Simulation summary

Ga3Al2N5 (Cm), Si substituting for Al (site 1 of 2), 1 in 6 by GGA-PBE (remark: doubtful: it includes the strain energy of another functional's geometry) => ΔE_sub 2.17 eV
WMoO6 (P4cc), N substituting for O (next to 1 W), 1 in 24 by rSCAN (remark: doubtful: it includes the strain energy of another functional's geometry) => ΔE_sub 4.99 eV
trigonal hafnium diboride (HfB2) (P-3m1, No. 164), lanthanum-on-hafnium substitution, on 1 of 18 sublattice sites by GGA-PBEsol (remark: doubtful: it includes the strain energy of another functional's geometry) => ΔE_sub 4.47 eV
rhombohedral K4PCl (R-3m, No. 166), sulfur-on-phosphorus substitution, on 1 of 4 sublattice sites by PBE+D4 (remark: doubtful: it includes the strain energy of another functional's geometry) => ΔE_sub -2.43 eV